formula; space group; case; functional; remark; calculated band gap [eV]; observed
In2AlAs3; I-4m2; -; HSE06@PBE; -; 0.94; -
Ga3Al2As3Sb2; I-4m2; +1.5% uniaxial strain along [110]; DFT (PBE); doubtful: the gap is so narrow that the bands may be crossed or inverted; 0.11; -
tetragonal Cu9InSnSb; P4mm, no. 99; -; PBE+D3(BJ); -; 0.00; -
monoclinic GeSb2SeTe3; Cm, no. 8; -; SCAN; -; 0.19; -
monoclinic Zr2NbV2Re; C2/m, no. 12; +3% biaxial strain parallel to (010); MS2; -; 0.00; -
orthorhombic Na2Mg2CTe; Pmm2, no. 25; -; r2SCAN meta-GGA; -; 0.00; -
trigonal ordered SnS1.5Te0.5; P3m1, no. 156; (0001)-plane biaxial strain: +2.4%, cell clamped out of plane; rev-vdW-DF2; -; 0.00; -
cubic NbN; Fm-3m, no. 225; constrained to the ZrN lattice; r2SCAN meta-GGA; -; 0.00; unstrained NbN (δ, cubic, Fm-3m): band gap = 0 eV (a metal, no gap)